Simulation summary

crystal, space group, theory, effective mass of electrons [m_e]
AuBiF4, I41/amd, r2SCAN+D4, 1.84
Bi3AlSe6, R3m, HSE06+D3(BJ), 0.21